Calculations on a defect pair of phosphorus at the nitrogen position and a nitrogen-site vacancy (PN–VN) in wurtzite gallium(III) nitride (N↑ − N↓ equivalent to 0 μB at q = +1 and 1 μB at q = 0, higher-lying local minimum at q = +1) with DFT-r2SCAN yield a mass-weighted displacement ΔQ between the charge states (+1/0) of 2.98 amu^½ Å and a largest displacement of an atom between the charge states (+1/0) of 0.19 Å.
Calculations on an interstitial hydrogen atom (Hᵢ) in theta-aluminium oxide (spin magnetic moments of 0 and 1 μB in charge states +1 and 0, respectively) with DD-r2SCAN (remark: one charge is never the lowest (negative U)) yield a mass-weighted displacement ΔQ between the charge states (+1/0) of 1.93 amu^½ Å and a largest displacement of an atom between the charge states (+1/0) of 0.58 Å.
Calculations on a defect pair of gallium at the hafnium position and an oxygen-site vacancy (GaHf–VO) in HfZrO₄ (hafnium zirconate) (Pc, #7) (O position, neighbour shell 2 Hf + 1 Zr averaging 2.11 Å, spin moment 1 μB at q = 0, 0 μB at q = -1) with DFT-HSE06 (remark: one charge is never the lowest (negative U)) yield a mass-weighted displacement ΔQ between the charge states (0/-1) of 7.06 amu^½ Å and a largest displacement of an atom between the charge states (0/-1) of 0.80 Å.
With HISS, we obtain for a defect pair of sulfur at the carbon position and interstitial carbon (S_C–Cᵢ) in 4H-carborundum (at the h site of C, total magnetic moment 0 μ_B for q = +2 and 1 μ_B for q = +1) (remark: it has rearranged away from the named sites; the pair isn't bound at some charges) a mass-weighted displacement ΔQ between the charge states (+2/+1) of 3.55 amu^½ Å and a largest displacement of an atom between the charge states (+2/+1) of 0.43 Å.